Simulation summary

Calculations on the Co-Cu-Al compound Co2CuAl in P4/mmm with DFT-PBE yield a density of electronic states g(E) within roughly 0.2 eV on either side of the Fermi level of 1.208 states/eV per atom, a Fermi-surface average of vF of 1.949 10⁵ m/s, a spin polarization near EF of -73.06 % and a maximum local spin moment of 0.647 μ_B. With WC, we obtain for Ir2Si (iridium silicide) in P6_3/mmc (at 10 GPa) a density of electronic states g(E) within roughly 0.2 eV on either side of the Fermi level of 0.466 states/eV per atom. With DFT-PBEsol, we obtain for Hg2 Se1 Sn1 Te2 in P-3m1 a density of electronic states g(E) within roughly 0.2 eV on either side of the Fermi level of 0.265 states/eV per atom. With DFT (LDA), we obtain for hcp Ru in P63/mmc a density of electronic states g(E) within roughly 0.2 eV on either side of the Fermi level of 0.750 states/eV per atom and a Fermi-surface average of vF of 7.150 10⁵ m/s. With DFT-PBEsol, we obtain for VMoZn6 in P4/mmm (+2.4% biaxial strain in the (100) plane, other dimensions held) a density of electronic states g(E) within roughly 0.2 eV on either side of the Fermi level of 0.329 states/eV per atom, an energy difference ΔE with respect to the unstrained lattice of 12.00 meV/atom and a mean in-plane stress σ∥ (positive = tensile) of 7.133 GPa. With DFT-r2SCAN, we obtain for the Al-Cu compound AlCu in P4/mmm a density of electronic states g(E) within roughly 0.2 eV on either side of the Fermi level of 0.289 states/eV per atom. With DFT-PBEsol, we obtain for beta-PtTi a density of electronic states g(E) within roughly 0.2 eV on either side of the Fermi level of 1.405 states/eV per atom and a Fermi-surface average of vF of 3.952 10⁵ m/s. With rev-vdW-DF2, we obtain for NiFeSe2 (nickel iron selenide) in P-4m2 (remark: not the ground state) a density of electronic states g(E) within roughly 0.2 eV on either side of the Fermi level of 0.877 states/eV per atom, a Fermi-surface average of vF of 2.437 10⁵ m/s, a spin polarization near EF of 49.18 % and a maximum local spin moment of 1.343 μ_B.